Calculated properties

Q: What does PBEsol give for cubic Mo₃SiC₄ [P-43m, no. 215] (remark: doubtful: it includes the strain energy of another functional's geometry)?
A: The ΔE_mix vs. F-43m SiC and F-43m MoC is 190.8 meV/atom.